| Crystal | Space group | System | Theory | Remark | Result | expt. |
|---|---|---|---|---|---|---|
| Ga4S3Se3 | P2/m | - | PBE+D3(BJ) | - | mean distance from the Ga site to its 6 nearest neighbours 2.569 Å | - |
| InGaS3 | C2/m | +1% biaxial strain in the (001) plane | PET-OMAD-S (machine-learned potential) | - | volume 21.8 Å³/atom | - |
| rock-salt HfN | - | - | DFT (PBE) | - | elastic constant C44 119.5 GPa; Poisson's ratio (Hill average) 0.255; longitudinal speed of sound in a polycrystal 5.939 km/s; transverse speed of sound in a polycrystal 3.404 km/s; elastic Debye temperature 496.6 K | C44 150 GPa (rock salt), Poisson's ratio 0.25 (cubic), Debye temperature 291 K (NaCl type, 298 K, diffraction, X-ray Debye-Waller factors) |
| NiIrRuSi6 | P3m1, No. 156 | - | DFT (PBE) | - | density of states within about 0.2 eV of the Fermi level 0.380 states/eV per atom | - |
| Zn2CuO3 | P3m1, No. 156 | - | MACE-MPA-0 (machine-learned potential) | - | elastic constant C44 22.40 GPa; Poisson's ratio (Hill average) 0.392; longitudinal speed of sound in a polycrystal 5.428 km/s; transverse speed of sound in a polycrystal 2.287 km/s; elastic Debye temperature 334.0 K | - |
| SnGe2SeTe2 | P3m1, No. 156 | +3.6% shear strain between [0001] and [1-100] | DFT (PBE) | - | energy relative to the unstrained cell 2.634 meV/atom; shear stress 0.804 GPa | - |
| TiPtHf | Pnma, No. 62 | at 10 GPa | DFT (LDA) | - | density of states within about 0.4 eV of the Fermi level 0.981 states/eV per atom | - |
| Ti5Si3 | I4/mcm | - | DFT (PBE) | - | density 4.345 g/cm³; mean distance to the nearest neighbour 2.556 Å; lattice constant a 6.564 Å; lattice constant c 11.48 Å; mean distance from the Ti site to its first shell of neighbours 2.821 Å | Ti5Si3 (P63/mcm): density 4.4 g/cm³ |
| ZrZn2GeO6 | R3, No. 146 | - | rigid-ion Morse (force field) | without LO-TO splitting | highest zone-center phonon 879 cm-1 | - |
| HgZnS2 | P3m1 | - | SevenNet-l3i5 (machine-learned potential) | - | bulk modulus 57 GPa | - |
| ReSnS4 | P2/m, No. 10 | - | rSCAN | - | computed band gap 0.00 eV | - |
| BiSBr | - | freestanding sheet | DFT (r2SCAN) | doubtful: the k-points may have missed a band edge, or a crossing of bands | hole mass (harmonic mean over directions) 0.854 m_e | - |